DFT results

ordered CaPt$_{3}$As$_{0.5}$P$_{0.5}$ (space group #59) by r²SCAN -> small-sphere absorption in water over the 400–700 nm range 20 μm²/μm³, small-sphere absorption in water over the 700–1350 nm range 6.2 μm²/μm³
Co$_{5}$PdSe$_{12}$ (space group #12) by r2SCAN+rVV10 -> total magnetic moment per atom 0.0 μB/atom